Computed values

Within r2SCAN+U, F1 O3 V2 (No. 74) is found to have a m_h* along b of 2.5 m₀, an a-axis hole mass m_h,a of 2.8 m₀ and an effective mass of holes in the c direction of 2.9 m₀.
Within r2SCAN, ordered ScTe0.5S0.5 (No. 194) is found to have an intensity reflection coefficient at 450 nm of 30 %, an intensity reflection coefficient at 550 nm of 45 %, an intensity reflection coefficient at 633 nm of 48 % and an intensity reflection coefficient at 650 nm of 48 %.
Cl3 Gd3 O6 W1 (No. 176) was studied in r2SCAN, where its V_zz(O) equals 3.48 ×10²¹ V/m², its oxygen electric field gradient (EFG) asymmetry parameter equals 0.76, its modulus of the oxygen nuclear quadrupole coupling e²Qq/h equals 2.16 MHz, its frequency of the uppermost O NQR line equals 0.593 MHz, its V_zz(Cl) equals -3.97 ×10²¹ V/m² and its chlorine electric field gradient (EFG) asymmetry parameter equals 0.55.
Al4 La3 Pd4 (No. 217) was studied in r2SCAN, where its lightness in the CIE L*a*b* color space equals 78, its CIELAB red-green coordinate a* equals 1, its b* value equals 7 and its CIE 1976 a,b chroma equals 7.
LaPd2B2C (I4/mmm) was studied in r2SCAN, where its N(E_F) equals 0.32 per eV per atom.
Within r2SCAN+rVV10, Tl2(C2H2O4)(C2O4) (No. 14) is found to have a K_0 of 29 GPa.
Within r2SCAN, CsSr(N3)3 (C2/c) is found to have a splitting of the top two valence bands of 0.00 eV.
Cd3 Cl8 Sn1 (No. 166) was studied in r2SCAN+rVV10, where its effective mass of electrons in the (001) plane equals 0.44 m₀ and its electron m* (∥ c) equals 0.54 m₀.